intermediate along the protonolysis pathway SiHCl(NH2)2(g) + NH3(g) → SiH(NH2)3(g) + HCl(g), singlet electronic state, H still bonded to N and Si newly bonded to N, no other reacting bonds present by ωB97X-D3(BJ) -> H–Cl separation for the bond created by the reaction 1.83 angstrom, Mayer bond order of the new H–Cl bond made by the reaction 0.36
Sn(OH)Cl···H2O precursor complex on the gas-phase protolysis pathway to Sn(OH)2 + HCl, in the singlet electronic state by ωB97X-D3(BJ) -> H–Cl separation for the bond created by the reaction 2.78 angstrom, Mayer bond order of the new H–Cl bond made by the reaction 0.03
the product complex of the gas-phase protolysis MoH2Cl2 + H2 → MoH3Cl + HCl, triplet by ωB97X-D3(BJ) -> H–Cl separation for the bond created by the reaction 1.29 angstrom, Mayer bond order of the new H–Cl bond made by the reaction 0.95